Calculated properties

HISS predicts that a V_O centre in the near-interface region of the SiO2/4H-SiC(11-20) system (5.0 Å into the amorphous SiO2 from interface 1, total charge 0, reaction: Si-Si + H2 → Si-H + H-Si) (remark: one path at one site in one model; not checked against measurements) has an energy barrier from the initial state to the transition state of 1.96 eV, an activation energy for the reverse reaction, E_a,r of 3.42 eV and an energy of reaction (final minus initial state) of -1.46 eV. r²SCAN+rVV10//rev-vdW-DF2 gives the reaction N2H4* → 2 NH2* on Ir(111) precovered with 2.5 Me-amd per nm² (1.61 nm² cell, Me-amd: N,N'-dimethylacetamidinate) (remark: the same calculation in rev-vdW-DF2 missed its lab check on clean surfaces' barriers; the clean surface's cell may differ in width) a difference in gas-referenced transition-state energy between the covered and clean surfaces (covered − clean) of 0.59 eV. r2SCAN meta-GGA gives an ordered alloy with Bi on 1 of 8 As sites in GaAs (F-43m) (neutral Ga8As7Bi cell of symmetry F-43m, in shear on (111) along [11-2], other stresses relaxed) a true shear stress at a shear strain of 1.4% of 0.49 GPa, a true shear stress at a shear strain of 3.5% of 1.18 GPa, a true shear stress at a shear strain of 7% of 2.21 GPa, a true shear stress at a shear strain of 10.5% of 3.09 GPa, a true shear stress at a shear strain of 14% of 3.82 GPa and a true shear stress at a shear strain of 17.5% of 4.40 GPa. r2SCAN meta-GGA predicts that an O atom (bonded to 1 In and 3 Zn; 3.93 Å from the defect) at interstitial H (charge -1; as a hydroxyl; nearest metals Zn at 2.3 Å, In at 2.4 Å, Zn at 2.5 Å, Zn at 2.6 Å and In at 3.1 Å) in amorphous indium zinc oxide with an atomic In:Zn ratio of 1:2 (remark: such values missed their lab check; a learned potential made the glass; it may ionize in a larger cell; metals trap two of the electrons, and in HSE06 such forms are almost never as stable as charge +1; includes a lasting rearrangement of the glass) has a ¹⁷O quadrupolar coupling constant C_Q of -2.79 MHz and a quadrupole asymmetry parameter η of 0.73. r²SCAN+rVV10 gives (Bi, Sc) co-substituted perovskite SrTiO3 (2 Bi on Sr sites and 2 Sc on Ti sites per 8 formula units) (one SQS supercell, lattice and ions fully relaxed) (remark: not checked against measurements) a formation energy relative to 0.75 perovskite SrTiO3 + 0.25 perovskite BiScO3 of 84.8 meV per formula unit. r²SCAN+rVV10 predicts that the band of the bend of CH bonded to two C and Ru (mixed with the C-C stretch of CH bonded to two C and Ru; the highest in wavenumber of 6 such; 2 modes per cell) at the reacting site before the step O-Ru(C5H5)(CO)2* + H2O → O-Ru(OH)(CO)2* + CpH (earlier: RuCpEt(CO)2 binds at O-H and loses Et as C2H6) on Q³ α-cristobalite SiO2(101) surface (4.9 SiOH nm⁻²) (simulation cell of 1.6 nm²) (remark: not checked against measurements) has an infrared band strength per cell for out-of-plane polarisation of 6.1 km/mol. optB88-vdW//rev-vdW-DF2 gives H* on P-precovered, Al/Rh-terminated RhAl(110) (7.9 P/nm²) (A = 1.01 nm²) (remark: the same calculation in rev-vdW-DF2 missed its lab check on clean surfaces; the surface itself rearranges; the layer rearranges into a lower form than its reference; the search may have missed a lower arrangement of the layer) a formation energy referenced to gas-phase H2 of 0.03 eV and an E_ads − E_ads(clean surface), positive if weaker of 0.46 eV. r2SCAN meta-GGA predicts that an O atom (bonded to 2 In and 1 Ga; 3.57 Å from the defect) at interstitial H (charge -1; as H on metal; nearest metals Ga at 1.6 Å, Ga at 2.9 Å, In at 3.0 Å, Zn at 3.5 Å and Ga at 3.5 Å) in amorphous In-Ga-Zn oxide (In:Ga:Zn = 3:2:1) (remark: such values missed their lab check; a learned potential made the glass; usually not the lowest form at this charge) has a ¹⁷O quadrupolar coupling constant C_Q of 4.35 MHz and a quadrupole asymmetry parameter η of 0.24. optB88-vdW//rev-vdW-DF2 predicts that the elementary step Mo(CO)5* → Mo(CO)4* + CO* on the Mo/N termination of β-Mo2N(001) (remark: the same calculation in rev-vdW-DF2 missed its lab check; only an estimate, as no saddle converged) has an activation energy from the adsorbed reactant of 0.10 eV. r²SCAN with HSE06 band edges predicts that Co on Zn's site in Zn4SeS3 (P-43m) (an ordered alloy) (remark: less sure for a partly filled d or f shell; the host's gap may be too narrow; this method missed its lab check) has an ε(0/−) − E_v of 2.53 eV and an E_c − ε(0/−) of 0.50 eV. r²SCAN on HSE06 geometries predicts that beryllium at the silicon position next to aluminum at the silicon position in 4H-silicon carbide (4H polytype, charge -1, spin 1, on the hexagonal site of Si and the hexagonal site of Si, about C1 symmetry, nucleus: Si with 4 C at 1.86 to 1.90 Å, 1.86 Å from the atom with the most spin) (remark: the ground state is unsure; the isotropic part lacks core polarization) has an isotropic part of the ²⁹Si hyperfine tensor of 12.4 MHz and an axial spin-dipolar term b of the ²⁹Si A-tensor (A∥ = a_iso + 2b) of -0.57 MHz. r²SCAN+rVV10//rev-vdW-DF2 predicts that the reaction SiH2I2* → SiHI2* + H* on Co/Si-terminated CoSi(100) precovered with 3.4 CO per nm² (1.17 nm² cell) (remark: the same calculation in rev-vdW-DF2 missed its lab check on clean surfaces' barriers; the slab's lower magnetic state isn't used) has a reverse barrier height, E_b,rev, from products at infinite separation on the surface of 0.30 eV and a transition-state energy relative to the gas-phase reactant of -2.34 eV. HSE06-D3//r²SCAN+rVV10 predicts that MeOH adsorbed on chlorinated α-Al2O3(0001), with 5.1 terminal Cl and 5.1 bridging OH per nm² (coverage 0.73 per nm², intact) (remark: not checked against measurements) has an adsorption energy E_ads (negative = exothermic) of -0.93 eV. a mean-field microkinetic model on rev-vdW-DF2 (worse than guessing on published processes) gives thermal ALD of MoSi2 on Si-terminated hexagonal MoSi2(10-11) from MoCl4, then SiH3Cl (doses: 10 Pa for 2 s then 100 Pa for 10 s, with 5 s purges) (remark: this model missed its lab check; some by-products' volatility is assumed; saturation is unsure, as dense layers rebuild the surface; self-limited growth) a net Mo gain per ALD cycle at a substrate temperature of 200 °C of 2.0 atoms/nm² and a net Si gain per ALD cycle at a substrate temperature of 200 °C of 4.0 atoms/nm². HSE06 on r²SCAN+rVV10 geometries predicts that sodium and indium co-doped ZnO, hexagonal BN-like polymorph with planarity enforced, 16.7% and 16.7% of cation sites respectively (no applied stress, one SQS realization with cell contents Zn32Na8In8O48) (remark: not checked against measurements) has a valence-band maximum relative to that of the wurtzite phase, aligned at the anions of -0.08 eV and a conduction band minimum relative to that of the wurtzite phase, anion-aligned of 0.14 eV. r²SCAN molecular dynamics gives the recoil ejection of SiF3 from the surface of hydrogen-terminated silicon (111) surface (one H per topmost atom) after uptake of 5.2 HF per square nanometer (kick along the outward normal to the group SiF3 as a whole, which has 1 Si-Si bond to the surface and whose Si lies 1.13 Å below the highest atom, 1.15 nm² cell at 0 K, one trajectory after a recoil of 6.271 eV, the departing fragment being the kicked atoms with any ligands that hung on them, less any that have broken away) a total on-site magnetic moment of the departing fragment's atoms at 14.8 fs of 0.00 μ_B, a total on-site magnetic moment of the departing fragment's atoms at 28.3 fs of 0.00 μ_B, a total on-site magnetic moment of the departing fragment's atoms at 43.3 fs of 0.00 μ_B, a total on-site magnetic moment of the departing fragment's atoms at 61.3 fs of 0.00 μ_B, a total on-site magnetic moment of the departing fragment's atoms at 82.3 fs of 0.00 μ_B and a total on-site magnetic moment of the departing fragment's atoms at 109.3 fs of 0.00 μ_B. r²SCAN+rVV10 predicts that Ge(110), with one H on each top Ge atom, after adsorbing 0.7 O per nm² (1.36 nm² cell) (remark: from a provisional projection) has an avg. O–Ge ICOHP, added O bonded to 1 Ge and 1 H of -6.95 eV, a mean ICOBI bond order per O–Ge bond for added O bonded to 1 Ge and 1 H of 0.80, a mean O-H ICOHP for added O bonded to 1 Ge and 1 H of -9.34 eV and an ICOBI O–H bond order averaged over added O with 1 Ge and 1 H neighbors of 0.82. detailed balance with unit sticking on rev-vdW-DF2 predicts that vtms adsorbed on Al/Cu-terminated η2-CuAl(001) (axes b < c < a) (vtms: vinyltrimethylsilane, SiC5H12) (remark: this method missed its lab check on binding energies) has a log10 of the thermal desorption rate constant k_des in s⁻¹ at 200 °C of 0.7, a log10 of the thermal desorption rate constant k_des in s⁻¹ at 300 °C of 3.7 and a log10 of the thermal desorption rate constant k_des in s⁻¹ at 400 °C of 5.8. ωB97M-V/SMD//B3LYP-D4 gives the first transition state in the aqueous cleavage of the Al-N bond of AlF2(H2O)-NHAl(OH)2(H2O) (a cluster model of AlN) by H2O2 (keeping its O-O bond) (3 further explicit waters, etchant at 1 mol/L, a path on which the metal first binds the new group; at this point: Al-O forms) an Al(central)–N(leaving) Wiberg index of 0.47, a central Al atomic charge (IAO) of 1.57 e, a q_IAO(leaving N) of -1.06 e and a Wiberg bond order of the Al–O bond being formed of 0.14. HSE06 hybrid DFT gives interstitial nitrogen next to manganese at the gallium position in gallium nitride (GaN) (charge 0, spin 5/2, about C1 symmetry, nucleus: Ga with 4 N at 1.93 to 1.96 Å, 3.1 Å from the atom with the most spin) (remark: a state with opposed spins is lower; not HSE06's ground state) a ⁶⁹Ga quadrupole coupling constant of 6.43 MHz, a η of 0.82, a site spin magnetisation (Voronoi-cell integration) of 0.006 electrons, a s contribution to the site's PAW-sphere spin magnetisation of 0.003 electrons, a spin-up minus spin-down p occupation in the atom's PAW sphere of 0.003 electrons and an atomic d spin population ρ_d (PAW sphere) of 0.002 electrons. LAK on r²SCAN geometries predicts that an O atom (bonded to 4 In; 2.67 Å from the defect) at an O vacancy holding one H (charge -1; as H on metal; the missing O was bonded to 4 In; nearest metals In at 1.8 Å, In at 2.1 Å, In at 2.5 Å, In at 2.5 Å and Ga at 3.4 Å) in a-In–Ga–Zn–O with cation ratio In:Ga:Zn = 4:1:1 (remark: such values missed their lab check; a learned potential made the glass; it may ionize in a larger cell; metals trap two of the electrons, and in HSE06 such forms are almost never as stable as charge +1; the sign means little, as η is near 1) has a ¹⁷O quadrupolar coupling constant C_Q of 1.66 MHz. r2SCAN meta-GGA gives the recoil ejection of HfF from the surface of clean amorphous HfO2 after replacing O with 2 F at 7.5 nm⁻² (collective outward surface-normal kick of HfF, 1 Hf-O and 5 Hf-F substrate bonds, Hf 2.21 Å below the highest atom, 1.19 nm² cell, 0 K) (remark: a learned potential made the glass; on a coarse k-mesh that may miss the band edges) a theoretical E_g (slab, before recoil) of 4.57 eV. LAK on r²SCAN geometries gives a Ga atom (bonded to 5 O; to 4 O without the defect; 3.95 Å from the defect) at an O vacancy (charge +2; the missing O was bonded to 2 Ga and 1 Zn; nearest metals Zn at 2.2 Å, Ga at 2.9 Å, Ga at 3.4 Å, Ga at 3.4 Å and Zn at 3.4 Å) in amorphous gallium zinc oxide with an atomic Ga:Zn ratio of 2:1 (remark: such values missed their lab check; a learned potential made the glass; includes a lasting rearrangement of the glass) a nuclear quadrupole coupling constant C_Q of ⁷¹Ga of -16.4 MHz. PBEsol on HSE06 geometries gives carbon at the nitrogen position next to carbon at the nitrogen position in aluminum nitride (AlN) (charge +1, spin 1/2, about Cs symmetry, nucleus: Al with 3 N at 1.86 to 1.91 Å and 1 C at 2.16 Å, 2.16 Å from the atom with the most spin, mean of 2 alike) (remark: this charge is never the stable one) an e²qQ/h of ²⁷Al of 7.68 MHz and a site spin magnetisation (Voronoi-cell integration) of 0.053 electrons.